Computed values

[rSCAN] WO3 [Pm-3m] (remark: doubtful: it includes the strain energy of another functional's geometry): ΔE (vs. P1 phase) = -21.34 meV per atom
[PBE] SiO2 [P6222] (remark: doubtful: it includes the strain energy of another functional's geometry): ΔE (vs. P1 phase) = -24.82 meV per atom
[r2SCAN] AlSb [Pa-3] (remark: doubtful: it includes the strain energy of another functional's geometry): ΔE (vs. P1 phase) = -251.5 meV per atom